When PtSi (Pnma) is measured, the work function is 5.4 eV (300 K).
Task: estimate the AM05 result for MnP-type platinum silicide (010) (slab thickness = 7.3 Å).
Answer: work function Φ 4.8 eV

Task: estimate the PBEsol result for a (11-20)-oriented surface of scandium zinc aluminum oxide (ScZnAlO4) [R3m, No. 160] (slab thickness = 6.4 Å).
Answer: calculated Eg 3.2 eV

Task: estimate the GFN1-xTB (tight binding) result for Bi substituting for W in NbWS2Se2 [P-6m2] (1 in 4) (remark: doubtful: it relaxed to a cell whose proportions differ from the given one's by over 8%).
Answer: density of states within about 0.4 eV of the Fermi energy 0.673 states/eV per atom

Q: What does PBE+D3(BJ) give for a two-dimensional crystal of β-gallium(II) sulfide (thickness of 2 layers)?
A: The conduction-band effective mass is 0.52 m₀.